DFT results

Crystal	Method	Nearest-neighbour distance to Pt at the foot of the step [Å]	q_Bader at the step foot [e]	Absolute Hirshfeld spin moment at the foot of the step [μB]
Al monomer at an A step (square microfacet) on Pt(111)	DFT (PBEsol)	2.44	1.77	0.00